DFT results

ZrMo2N (space group P4/nmm) was studied in LDA+SOC, where its density of states within about 0.2 eV of the Fermi level equals 0.543 states/eV per atom.
MgLu3Y2 (space group P4/mmm) was studied in SevenNet-l3i5 (machine-learned potential) (remark: without LO-TO splitting), where its top optical phonon equals 169 cm⁻¹.
Within mBEEF, LiTaOsPb (space group F-43m) is found to have a volume of 15.9 Å³ per atom.
Within PET-MAD-S 1.6 (machine-learned potential), In3GaP2As2 (space group P3m1) is found to have an energy of formation of -0.37 eV per atom.